formula & symmetry & case & theory & result \\
\hline
InAl2F9 & P321 & calculated at 600 K & r2SCAN & cubic anharmonic force as a percentage of the harmonic force at classical thermal displacements 24; four-phonon percentage of the total scattering rate of heat-carrying phonons 18; coherence contribution to lattice thermal conductivity in percent 34 \\
Sr3Fe2O5Br2 & I4/mmm & at 300 K & r2SCAN+U+rVV10 & a-axis lattice thermal conductivity 4.0 W/m·K; κ_lat (b axis) 4.0 W/m·K \\
Sr4Hf3SnO12 & P-1 & at 300 K & r2SCAN & median phonon MFP for thermal transport 26 nm; median heat-carrier speed 2.9 km s⁻¹; median lifetime of the phonons responsible for heat conduction 8.4 ps \\
MgZnSe2 & Pmn21 & - & r2SCAN+rVV10 & one-dimensional r.m.s. amplitude of vibration of magnesium atoms at 0 K 0.061 Å; one-dimensional r.m.s. amplitude of vibration of zinc atoms at 0 K 0.050 Å; one-dimensional r.m.s. amplitude of vibration of selenium atoms at 0 K 0.045 Å \\